Simulation summary

With LDA on r²SCAN+rVV10 geometries, we obtain for a capacitor at V = 0 (film: wurtzite Al0.67Sc0.33N (0001), both electrodes: TiN (111) with Ti termination) (8 cation planes thick, ordered alloy with zigzag chains of the rarer cation, rock-salt TiN strained to fit the film, single domain, with Ga in place of all the outermost cations at its top interface, polarized away from the top interface) (remark: not checked against measurements; the electrode is strained by up to 5.6%; an interface reacted; carriers spilled into the film in r2SCAN+rVV10, so barriers and fields reflect a pinned band edge, not the interface) an E_z in the film (+z along the out-of-plane polarization) of 13.3 MV/cm. With TASK on r²SCAN+rVV10 geometries, we obtain for a short-circuited Mo(110)/ZrO2(001)/Mo(110) capacitor with a polar Pca2_1 film (8 cation planes thick, bcc Mo strained to fit the film, abrupt single-domain model, polarization counted from cubic fluorite, with 1/2 O added and 1/2 H added for each outermost cation at its top interface, polarized away from the top interface) (remark: not checked against measurements) an E_z in the film (+z along the out-of-plane polarization) of 0.6 MV/cm. Calculations on a ferroelectric Pca2_1 Hf0.5Zr0.5O2(001) film sandwiched between Ta-terminated TaN(111) electrodes under short-circuit conditions (8 cation planes thick, ordered alloy, rock-salt TaN strained to fit the film, abrupt single-domain model, polarization counted from cubic fluorite, with 1/2 N added for each outermost cation at its top interface, polarized toward the top interface) with LDA on r²SCAN+rVV10 geometries (remark: not checked against measurements; an electrode reconstructed; the film became distorted at an interface) yield an E_z in the film (+z along the out-of-plane polarization) of -0.8 MV/cm. With RPBE on r²SCAN+rVV10 geometries, we obtain for a short-circuited Mo(110)/Hf0.5Zr0.5O2(001)/Mo(110) capacitor with a polar Pca2_1 film (8 cation planes thick, ordered alloy, at +1% biaxial strain, bcc Mo strained to fit the film, abrupt single-domain model, polarization counted from cubic fluorite) (remark: not checked against measurements) an E_z in the film (+z along the out-of-plane polarization) of -1.0 MV/cm. Calculations on a ferroelectric Pca2_1 Hf0.5Zr0.5O2(001) film sandwiched between Ti-terminated TiN(111) electrodes under short-circuit conditions (8 cation planes thick, ordered alloy, rock-salt TiN strained to fit the film, abrupt single-domain model, polarization counted from cubic fluorite, with 1/2 O removed for each outermost cation at its top interface, polarized toward the top interface) with PBEsol on r²SCAN+rVV10 geometries (remark: not checked against measurements; the film became distorted at an interface) yield an E_z in the film (+z along the out-of-plane polarization) of -2.8 MV/cm. Calculations on a shorted capacitor of polar (Pca21) Hf0.5Zr0.5O2 (001) between W(110) electrodes (8 cation planes thick, ordered alloy, bcc W strained to fit the film, abrupt single-domain model, polarization counted from cubic fluorite, with W in place of all the outermost cations and 1 O added for each outermost cation at its top interface, polarized away from the top interface) with LDA on r²SCAN+rVV10 geometries (remark: not checked against measurements; the film became distorted at an interface) yield an E_z in the film (+z along the out-of-plane polarization) of -2.6 MV/cm.